Simulation summary

## Ca5Al6V4O24 (I4_122), (001) facet
DFT-r2SCAN results
surface energy per unit area: 0.99 J/m²